First-principles data

Within r2SCAN, D019 yttrium trialuminide(30-31) surface (space group No. 194) is found to have a work function of 3.81 eV.